* InGaZnO4 (indium gallium zinc oxide) [#10], O-site vacancy, cation-ordered model, O sublattice site surrounded by 3 In + 1 Zn at 2.12 Å on average, spin moment 0 μB at charge +2 and 1 μB at charge +1, higher-energy local minimum at charge +2: HSE (remark: one charge is never the lowest (negative U); such values missed their lab check) structural relaxation energy of the q = +2 state from the atomic positions of the q = +1 state 1.00 eV, Huang–Rhys factor in charge state +2, starting from the geometry of charge state +1 51, energy of the effective phonon mode at charge +2, 1D configuration coordinate for the +2/+1 transition 16 meV, energy of the effective phonon mode at charge +1, 1D configuration coordinate for the +2/+1 transition 15 meV, 0 K emission peak width (FWHM) for capture of a VBM hole by the +1 charge state 0.39 eV
* bixbyite In2O3 [Ia-3], interstitial O, net spin 0 μB at charge +2 and 1 μB at charge +1, in a metastable form at charge +2: HISS (remark: a lower electronic state was found; such values missed their lab check) structural relaxation energy of the q = +2 state from the atomic positions of the q = +1 state 2.63 eV
* wurtzite GaN [#186], substitutional Zn on the Ga site, overall spin moment 1 μB when the defect charge is 0, 0 μB when it is -1: DD-r2SCAN (remark: from an extrapolated curve; such values missed their lab check) structural relaxation energy of the q = 0 state from the atomic positions of the q = -1 state 0.40 eV, Huang–Rhys factor in charge state 0, starting from the geometry of charge state -1 12
* m-HfO2, H-C pair (H_i–C_O), 3-fold Hf-coordinated O site, mean distance 2.08 Å, total magnetic moment 0 μB for q = +3 and 1 μB for q = +2, metastable configuration for q = +3: HSE (remark: it has rearranged away from the named sites; one charge is never the lowest (negative U); such values missed their lab check) structural relaxation energy of the q = +3 state from the atomic positions of the q = +2 state 2.13 eV
* sapphire (Al2O3), substitutional S on the O site, overall spin moment 1 μB when the defect charge is +5, 0 μB when it is +4: HSE (remark: it has rearranged away from the named sites; an unsure charge correction; such values missed their lab check) structural relaxation energy of the q = +5 state from the atomic positions of the q = +4 state 1.48 eV, Huang–Rhys factor in charge state +5, starting from the geometry of charge state +4 31, energy of the effective phonon mode at charge +5, 1D configuration coordinate for the +5/+4 transition 40 meV, structural relaxation energy of the q = +4 state from the atomic positions of the q = +5 state 1.49 eV, Huang–Rhys factor in charge state +4, starting from the geometry of charge state +5 24, energy of the effective phonon mode at charge +4, 1D configuration coordinate for the +5/+4 transition 54 meV
* β-Si3N4, vacancy-Mg pair (V_N–Mg_Si), 3-fold Si-coordinated N site, mean distance 1.73 Å, total magnetic moment 0 μB for q = +1 and 1 μB for q = 0: DD-r2SCAN (remark: one charge is never the lowest (negative U); such values missed their lab check) structural relaxation energy of the q = +1 state from the atomic positions of the q = 0 state 1.80 eV, Huang–Rhys factor in charge state +1, starting from the geometry of charge state 0 54, energy of the effective phonon mode at charge +1, 1D configuration coordinate for the +1/0 transition 30 meV, structural relaxation energy of the q = 0 state from the atomic positions of the q = +1 state 2.17 eV, Huang–Rhys factor in charge state 0, starting from the geometry of charge state +1 51, energy of the effective phonon mode at charge 0, 1D configuration coordinate for the +1/0 transition 40 meV
* quartz (SiO2) [#154], interstitial Au atom, overall spin moment 1 μB when the defect charge is +2, 0 μB when it is +1: r²SCAN (remark: one charge would lose its carrier to a band; from an extrapolated curve; such values missed their lab check) structural relaxation energy of the q = +2 state from the atomic positions of the q = +1 state 0.85 eV, Huang–Rhys factor in charge state +2, starting from the geometry of charge state +1 22
* diamond-cubic Ge [Fd-3m], Y on Ge's site, net spin 0 μB at charge +1 and 1 μB at charge 0: HSE (remark: it has rearranged away from the named sites; one charge is never the lowest (negative U); such values missed their lab check) structural relaxation energy of the q = +1 state from the atomic positions of the q = 0 state 0.04 eV, Huang–Rhys factor in charge state +1, starting from the geometry of charge state 0 2.5, energy of the effective phonon mode at charge +1, 1D configuration coordinate for the +1/0 transition 15 meV, structural relaxation energy of the q = 0 state from the atomic positions of the q = +1 state 0.04 eV, Huang–Rhys factor in charge state 0, starting from the geometry of charge state +1 2.5, energy of the effective phonon mode at charge 0, 1D configuration coordinate for the +1/0 transition 16 meV
* zinc-blende SiGe [F-43m], vacancy of Ge, an ordered alloy, net spin 0 μB at charge 0 and 1 μB at charge -1: r²SCAN (remark: the same atoms are lower as another defect; the spin is unsure; such values missed their lab check) structural relaxation energy of the q = 0 state from the atomic positions of the q = -1 state 0.09 eV, Huang–Rhys factor in charge state 0, starting from the geometry of charge state -1 10, energy of the effective phonon mode at charge 0, 1D configuration coordinate for the 0/-1 transition 9 meV, structural relaxation energy of the q = -1 state from the atomic positions of the q = 0 state 0.09 eV, Huang–Rhys factor in charge state -1, starting from the geometry of charge state 0 7.9, energy of the effective phonon mode at charge -1, 1D configuration coordinate for the 0/-1 transition 11 meV
* monoclinic ZrO2, interstitial H atom, overall spin moment 0 μB when the defect charge is +1, 1 μB when it is 0: HSE (remark: one charge is never the lowest (negative U); such values missed their lab check) structural relaxation energy of the q = +1 state from the atomic positions of the q = 0 state 0.87 eV, Huang–Rhys factor in charge state +1, starting from the geometry of charge state 0 17, energy of the effective phonon mode at charge +1, 1D configuration coordinate for the +1/0 transition 43 meV, energy of the effective phonon mode at charge 0, 1D configuration coordinate for the +1/0 transition 38 meV
* 4H-SiC [P63mc], interstitial C, net spin 1 μB at charge -1 and 0 μB at charge -2: r²SCAN (remark: such values missed their lab check) structural relaxation energy of the q = -1 state from the atomic positions of the q = -2 state 0.42 eV, Huang–Rhys factor in charge state -1, starting from the geometry of charge state -2 7.1, energy of the effective phonon mode at charge -1, 1D configuration coordinate for the -1/-2 transition 52 meV, structural relaxation energy of the q = -2 state from the atomic positions of the q = -1 state 0.39 eV, Huang–Rhys factor in charge state -2, starting from the geometry of charge state -1 6.1, energy of the effective phonon mode at charge -2, 1D configuration coordinate for the -1/-2 transition 57 meV
* diamond cubic Si [#227], divacancy (V2) (V_Si–V_Si), overall spin moment 0 μB when the defect charge is 0, 1 μB when it is -1: HSE (remark: may be a broken-symmetry spin state; the spin is unsure; such values missed their lab check) structural relaxation energy of the q = 0 state from the atomic positions of the q = -1 state 0.24 eV, Huang–Rhys factor in charge state 0, starting from the geometry of charge state -1 17, energy of the effective phonon mode at charge 0, 1D configuration coordinate for the 0/-1 transition 14 meV, structural relaxation energy of the q = -1 state from the atomic positions of the q = 0 state 0.18 eV, Huang–Rhys factor in charge state -1, starting from the geometry of charge state 0 14, energy of the effective phonon mode at charge -1, 1D configuration coordinate for the 0/-1 transition 13 meV